First-principles data

Task: estimate the RPBE ΔSCF on r²SCAN+rVV10 geometries result for a Cl atom (bonded to W, and to Co of the surface) of intact adsorbed WCl5 on bare Co(0001) (coverage 1.19 per nm²) (remark: not checked against measurements).
Answer: Cl 2p3/2 binding energy shift relative to Cl bonded to H in gas-phase HCl (work function of the adsorbate-free surface added) -3.80 eV

Q: What does r²SCAN ΔSCF on r²SCAN+rVV10 geometries give for a Cl atom (in Cl3Si; bonded to Si; one of 3 alike) of reacted SiCl4 (split into Cl3Si (on Si) and Cl (on Si)) on (2×2) adatom and rest-atom reconstruction of bare Si(111) (adsorbed at a surface density of 0.65 × 10¹⁴ per cm²) (remark: not checked against measurements; the real surface's full reconstruction is left out; other products may be lower)?
A: The Cl 2p3/2 BE shift (reference: Cl attached to Si in SiCl4 vapor) is -2.08 eV, the initial-state contribution to the chlorine 2p3/2 chemical shift from chlorine bonded to silicon in SiCl4 vapour is -0.24 eV and the core-hole screening part of the Cl 2p3/2 CLS relative to Cl bonded to Si in an isolated SiCl4 molecule is -1.84 eV.